Computed values

Al1 B1 Ga1 N3 (space group Cmc21, #36), Al_B^{0}, 24-atom cell, chemical potentials of the pure elements; DFT-LDA (remark: doubtful: it includes the strain energy of another functional's geometry); E_f: -0.94 eV
Hf2In4Ga (space group P4/mbm), neutral Ga vacancy, 28-atom cell, from the pure elements; PET-MAD-S 1.6 (machine-learned potential); E_f: 2.22 eV
Br1 Eu2 H3 (space group P-3m1, #164), He_i^{0}, 24-atom cell, chemical potentials of the pure elements; HSE06 hybrid DFT (remark: doubtful: it includes the strain energy of another functional's geometry); E_f: 1.24 eV
ordered MoS0.5Se1.5 (space group Pmm2, #25), V_Se^{0} (site 3 of 3), 48-atom cell, chemical potentials of the pure elements; PET-OMat-S (machine-learned potential) (remark: doubtful: it includes the strain energy of another functional's geometry); E_f: 2.64 eV
Al3 Ti1 Zr2 (space group P63/mmc, #194), Al_Zr^{0}, 36-atom cell, chemical potentials of the pure elements; HSE06 hybrid DFT (remark: doubtful: it includes the strain energy of another functional's geometry); E_f: 0.94 eV
W2Ru5Ir (space group I4/mmm), neutral Ru-on-W antisite, 32-atom cell, from the pure elements; SOGGA (remark: doubtful: it includes the strain energy of another functional's geometry); E_f: 1.18 eV
Al2 O9 Sr3 Zr1 (space group P-3m1, #164), V_O^{0} (next to 1 Al and 1 Zr), 45-atom cell, chemical potentials of the pure elements; HSE06 hybrid DFT (remark: doubtful: it includes the strain energy of another functional's geometry); E_f: -1.55 eV
ordered W0.25Mo0.75S0.5Se1.5 (space group Pm, #6), V_Mo^{0} (site 3 of 3), 24-atom cell, chemical potentials of the pure elements; optB88-vdW (remark: doubtful: it includes the strain energy of another functional's geometry); E_f: 5.15 eV